## clean α-Al2O3(0001), surface Al atom (bonded to 3 O, and to Cl of the adsorbate; 0.3 Å above the adsorbate-free surface's top heavy atom) beside intact adsorbed MoOCl4, surface concentration Γ = 0.73 nm⁻²
PBEsol ΔSCF on r2SCAN+rVV10 geometries results
remark: its lab check passed, but had no case like this; partly dissociated, with a bond stretched by over 18%; a bond of the surface opens
core-level Al 2p3/2 binding-energy shift (relative to the substrate's own line): 0.12 eV

## gas-phase EI fragmentation CH2FCN + e⁻ → [CH2FC]⁺ (rearrangement ion) + N + 2e⁻, parent molecule: fluoroacetonitrile
B2GP-PLYP-D3(BJ)//ωB97X-D3(BJ) results
remark: this method's mean absolute error is over its lab check's limit
thermochemical threshold energy at 0 K: 15.49 eV